Crystal; Symmetry; System; Functional; Substitution energy [eV]
Nb4Cu3; Cmmm; Pt_Cu, substituted fraction x = 1/12; DFT (PBEsol); -1.40
HfCo4Ag; F-43m; Al_Co, substituted fraction x = 1/16; PET-OMat-S (machine-learned potential); -0.87